Crystal, Symmetry, Theory, Remark, Highest Γ-point phonon frequency [1/cm]
Ta2O5, Pmmn, r2SCANh, without LO-TO splitting, 1019